DFT results

When a Ga dangling bond (backed by three N) with Si in place of the Ga near the interface of SiO2 on the polar faces of GaN (Ga-face GaN(0001)/SiO₂, interface no. 1, 0.6 Å on the GaN side) is calculated with r2SCAN (remark: one site in one model; the same calculation in HSE06 missed its lab check), the Et − Ev (+2/+1), GaN is 1.26 eV and the Et − Ev (+1/0), GaN is 2.18 eV. When the reaction (O)2TiCl2* + H2O → (O)2TiCl(OH)* + HCl (co-reactant's ligand exchange; following O-H* + TiCl4 → O-TiCl3* + HCl and then O-H* + O-TiCl3* → (O)2TiCl2* + HCl; the grafted Ti is bonded to two O of the surface) on hydroxylated anatase TiO2(001), with 4.7 terminal OH per nm² (1.28 nm² cell) is calculated with r2SCAN+rVV10, the length of the newly formed Ti-O bond in the product is 1.81 angstrom.